| crystal | method | shortest bond from adsorbate Si to surface Cu [Å] | shortest bond from adsorbate Cl to surface Cu [Å] | C-Si bond length within the adsorbate [Å] | Si-Cl bond length within the adsorbate [Å] |
|---|---|---|---|---|---|
| SiCl(CH3)2 adsorbed on Cu(111) | rev-vdW-DF2 | 2.48 | 2.57 | 1.89 | 2.19 |